DFT results

Bis(ethylcyclopentadienyl)ruthenium adsorbed on a full inhibitor layer of 1,2,4-triazole (bound by triazole + OH* → C2H2N3* + H2O; 3.4 per nm²), less one molecule per cell, on a-SiO2 (4.1 OH/nm²) (1.45 nm² surface unit cell) was studied in r2SCAN+rVV10 (remark: not checked against measurements; one patch of a glass that a learned potential made; the slab has a lower form), where its adsorption energy for molecular (undissociated) adsorption, negative if favourable equals -0.90 eV.